First-principles data

* amorphous La₁₈.₆Ti₁₇.₉O₆₃.₆: r2SCAN with HSE06's shift (remark: a learned potential made the glass) calculated Tauc band gap 4.588 eV, index of refraction at 633 nm 2.146
* amorphous germanium-sulfur (42 at.% Ge and 58 at.% S): r2SCAN with HSE06's shift (remark: a learned potential made the glass; this method failed a lab check: Tauc gap, between like materials) calculated Tauc band gap 1.670 eV
* amorphous (Ti₀.₅₁Zr₀.₄₉)O₂: r2SCAN with HSE06's shift (remark: a learned potential made the glass) calculated Tauc band gap 4.138 eV, index of refraction at 633 nm 2.315